DFT results

| formula | system | functional | distance from Li to C (the 3 nearest C) [Å] | stretching force constant between Li and C (the 3 nearest C) [eV/Å²] | distance from Li to C (the 4th nearest C) [Å] | stretching force constant between Li and C (the 4th nearest C) [eV/Å²] |
|---|---|---|---|---|---|---|
| 4H-silicon carbide | Li dopant on a Si site (Li_Si), 4H polytype, quasi-cubic (k) Si site, charge -3 | HSE06 hybrid DFT | 2.02 | 3.4 | 2.05 | 3.0 |